Simulation summary

orthorhombic lanthanum ditelluride (LaTe<sub>2</sub>) (Pma2) | r²SCAN | net magnetic moment μ: 0.0 Bohr magnetons per atom
GeSb2Se4 (R3m) | r2SCAN+rVV10 | net magnetic moment μ: 0.0 Bohr magnetons per atom